DFT results

Calculations on B-alpha cesium tin triiodide with rSCAN yield an enthalpy of formation of -1.15 eV per atom.
Calculations on tetragonal Rb₄F₂BrCl (space group P4/m, No. 83) with SevenNet-0 (machine-learned potential) yield a B0 of 14 GPa.
Calculations on tetragonal CoNiAl₂ (space group P4/mmm, No. 123) with GGA-PBE yield a unit cell dimension a of 2.892 Å, a c-axis lattice parameter of 5.690 Å, a calculated density of 5.987 g/cm3, an average distance from each atom to its closest neighbor of 2.484 Å and a separation of the closest pair of atoms of 2.477 Å.
Calculations on an arsenic substitutional on sulfur in tetragonal Li₅CuO₂S (space group P4/mmm, No. 123) (sublattice concentration 1/4) with GGA-PBE yield a substitutional energy of 3.11 eV.
Calculations on the (001) surface of MoAlB MAB phase (space group Cmcm) (10.8 Å film) with WC (remark: doubtful: it includes the strain energy of another functional's geometry) yield a surface energy γ of 3.12 J m-2.
Calculations on O substituting for F (next to 1 Ba, 2 F and 2 Sr) in BaSrF2I2 (space group P21/m) (1 in 8) with GGA-PBEsol yield a substitutional energy of 3.84 eV.
With GGA-PBEsol, we obtain for a neutral carbon interstitial defect in trigonal TiPdGe (space group P31m, No. 157) (supercell size: 27 atoms) a D(E) averaged from about 0.4 eV below to about 0.4 eV above EF of 0.582 states/eV per atom.
With GGA-PBE, we obtain for a neutral Cd-on-Te antisite in zinc-blende CdTe (space group F-43m) (32-atom cell) (remark: doubtful: the moment doesn't fit the electron count, so bands are partly filled on this k-mesh) a calculated maximum gap around the Fermi energy of 0.993 eV and a calculated ε(lowest unoccupied) − ε(highest occupied) of 0.000 eV. In the lab, undoped CdTe (cubic, F-43m) shows a band gap of 1.45 eV.
With HSE06@PBE, we obtain for the (110) surface of rock-salt NaCl (space group Fm-3m) (6.0 Å film) an electron affinity of 1.83 eV. When NaCl (Fm-3m) is measured, the electron affinity is 0.5 eV.
With r²SCAN, we obtain for a (110)-oriented surface of tetragonal YPaO₄ (space group I4₁/amd, No. 141) (film 7.5 angstroms in thickness) an ionization energy of 5.14 eV.
Calculations on a neutral tungsten-on-aluminum antisite (next to 8 Al, 2 Mo and 2 W) in tetragonal Ti₂WMoAl₁₂ (space group I4/mmm, No. 139) (supercell size: 32 atoms) with GGA-PBEsol yield a D(E) averaged from about 0.4 eV below to about 0.4 eV above EF of 0.390 states/eV per atom.
With r2SCAN+rVV10, we obtain for orthorhombic TaW₃S₈ (space group Pmm2, No. 25) a D(E) averaged from about 0.4 eV below to about 0.4 eV above EF of 0.205 states/eV per atom.
With GGA-PBEsol, we obtain for the (0001) surface of beta-Ge3N4 (space group P63/m) (7.7 Å film) an average distance from each atom to its closest neighbor of 1.796 Å, a slab thickness d between the centres of the outermost atoms of 6.843 Å and a separation of the closest pair of atoms of 1.725 Å.
Calculations on the (110) surface of RuCoPtNi (space group P4mm) (5.6 Å film) with r²SCAN (remark: doubtful) yield a work function Φ of 4.99 eV.
With DFT-LDA, we obtain for triclinic HfZrBr₇Cl (space group P1, No. 1) (remark: doubtful) a harmonic mean of the directional hole effective masses of 1.378 m₀.
With rev-vdW-DF2, we obtain for a sheet of Ge2SSe (space group Pmc21) (2 layers) an average distance from each atom to its closest neighbor of 2.478 Å, a thickness between the outermost atoms of 7.987 Å and an average layer spacing d_avg of 5.364 Å.